Compound  Symmetry  Theory  Result
TaGeSi  P4/mmm  SevenNet-l3i5 (machine-learned potential)  volume 15 Å³/atom
Cr3Mn3Ge2  P-6m2  DFT (PBE)  density 7.962 g/cm³; mean distance to the nearest neighbour 2.501 Å; lattice constant a 5.160 Å; lattice constant c 4.216 Å; mean distance from the Mn site to its 12 nearest neighbours 2.574 Å